Calculated properties

Formula, Space group, System, Theory, Remark, Result, experimental value
Y2HfO5, Cmcm, -, HSEsol+SOC, -, computed direct band gap 5.786 eV, -
SiGe9, "R3m, no. 160", -, MACE-MPA-0 (machine-learned potential), -, bulk modulus B 75 GPa, -
HfPd2Au, "Fmmm, no. 69", -, vdW-DF2, -, computed electronic band gap 0.00 eV, -
Tl3VSe4, "I-43m, no. 217", +1.5% biaxial strain in the (111) plane, PBEsol, -, E_strain 0.929 meV atom⁻¹; direction-averaged in-plane stress σip (positive for tension) 0.370 GPa, -
MgSnO3, "C2/m, no. 12", -, PBEsol, -, wavenumber of the lowest-lying optical phonon at the Brillouin zone centre (negative if imaginary) 83.70 cm⁻¹, -
K2AgI2Br, "Immm, no. 71", -, vdW-DF-cx, -, computed direct band gap 2.294 eV, -
MnAlF5, "Immm, no. 71", +2.4% biaxial strain in the (100) plane, WC, without LO-TO splitting, highest phonon wavenumber at q = 0 (without LO–TO splitting) 739 cm⁻¹, -
Al3GaP2As2, "Amm2, no. 38", -0.8% uniaxial strain along [100], r²SCAN, -, static dielectric constant ε0 10.4, -
Sc4AlGaN2, P-6m2, -, PBEsol, -, intrinsic resistivity at 300 K 35.5 uOhm cm, -
Au2ZnAsS4, I-42m, -, SG4, -, enthalpy of formation 0.00 eV per atom, -
Ca2Sb2O7, "C2/m, no. 12", -, r²SCAN, without LO-TO splitting, highest phonon wavenumber at q = 0 (without LO–TO splitting) 851 cm⁻¹, -
YBiO2I2, "P4mm, no. 99", -, LDA, -, C33 31.48 GPa; C44 14.04 GPa; isotropic Poisson ratio (VRH) 0.237, -
thortveitite-type Sc2Ge2O7, C2/m, -0.75% biaxial strain in the (100) plane, MACE-MPA-0+D3(BJ) (machine-learned potential), -, atomic volume 12.5 Å^3/atom, -
Ba2AlSi, "Amm2, no. 38", -, vdW-DF2, -, atomic volume 36.7 Å^3/atom, -
PtAu, "Pmmn, no. 59", -, MACE-MPA-0 (machine-learned potential), -, ΔE relative to the CuPt-type structure 15.32 meV atom⁻¹, -
NbW5Mo2, "I4/mmm, no. 139", -, rMS-RPBEl, -, atomic volume 16.0 Å^3/atom, -
CuRhS2, "P-3m1, no. 164", -, HSE06, -, largest normal-mode wavenumber at the simulation cell's Brillouin-zone center 348.0 cm⁻¹, -
AlBAs2, "R3m, no. 160", at 15 GPa, r²SCAN, -, a-axis lattice constant 3.524 Å; unit-cell edge length c 35.83 Å; density 4.851 g/cm3; average nearest-neighbor distance 2.124 Å; shortest Al–neighbor distance in the first coordination shell 2.272 Å; first-shell Al bond distance (max.) 2.359 Å, -
HfPd2, I4/mmm, -, r²SCAN, without LO-TO splitting, highest phonon wavenumber at q = 0 (without LO–TO splitting) 190 cm⁻¹, -
PbSn4Se5, "R-3m, no. 166", -, PBEsol, -, shear modulus (VRH average) 31.87 GPa; VRH-averaged elastic modulus E 80.22 GPa; C11 96.06 GPa; C12 26.85 GPa; C13 43.08 GPa; C33 80.06 GPa, -
rock-salt MgO, -, +0.8% uniaxial strain along [110], PET-OMAD-S (machine-learned potential), -, E_strain 0.578 meV atom⁻¹; tension-positive uniaxial stress 2.456 GPa, -
Pb2SiS4, "Ama2, no. 40", -, HSE06, -, enthalpy of formation -0.66 eV per atom, -
TiO2-II, -, -1% biaxial strain in the (001) plane, PBEsol, -, static dielectric constant ε0 66.5, unstrained TiO2 (phase not stated): static permittivity 100 (same at 1 MHz)
Ba2TiSnO6, Fm-3m, at 3 GPa, BLYP, -, computed direct band gap 2.329 eV, -
Bi3GaP4, "Pm, no. 6", -, r²SCAN, -, average DOS within approximately ±0.2 eV of the Fermi level 0.210 states/eV per atom, -
Ti3MoCN3, "R3m, no. 160", -, PET-MAD-S 1.6 (machine-learned potential), -, enthalpy of formation -1.44 eV per atom, -
AuAs3O8, "C2/m, no. 12", -, PBEsol, without LO-TO splitting, highest phonon wavenumber at q = 0 (without LO–TO splitting) 895 cm⁻¹, -
SrZrSeO6, P312, -, PBEsol, -, ΘD (elastic) 421.1 K, -
MgAgInSn, "P3m1, no. 156", -, PET-MAD-S 1.6 (machine-learned potential), -, enthalpy of formation -0.01 eV per atom, -
PtRhB2, "I-4m2, no. 119", at 1.5 GPa, PBEsol, -, atomic volume 13.1 Å^3/atom, -
HfW2N, P4/nmm, -, r²SCAN, -, wavenumber of the lowest-lying optical phonon at the Brillouin zone centre (negative if imaginary) 83.26 cm⁻¹, -
HfCo2Ga, "Fm-3m, no. 225", "-3% uniaxial strain along [111], other dimensions held", AM05, -, average DOS within approximately ±0.2 eV of the Fermi level 0.577 states/eV per atom; ⟨vF⟩ 3.043 10⁵ m/s; spin polarization near EF 31.18 %; largest atomic spin magnetic moment 0.476 μ_B; E_strain 13.48 meV atom⁻¹; tension-positive uniaxial stress -11.43 GPa, -